Calculated properties

According to PET-OMat-S (machine-learned potential), the (001) face of CoSe₂ (cobalt diselenide) [#227] (4.8 Å thick) has a surface formation energy of 0.24 J m-2.